Computed values

Calculations on B1 Li2 N2 Rb1 (I4/mmm) (same cell size and shape as KLi2BN2) with HSE06 yield a calculated energy gap of 4.72 eV.
With PBE0, we obtain for Y2CBr2 (R-3m) a calculated energy gap of 2.25 eV.